compound	space group	functional	result
Li1 Mn1 O8 Pu2	Cmmm	r²SCAN+U	energy of formation -2.39 eV per atom
Te8 Ti1 Zr4	R3̄m	r²SCAN+rVV10	states at Fermi level with spin-orbit coupling 0.45 per eV per atom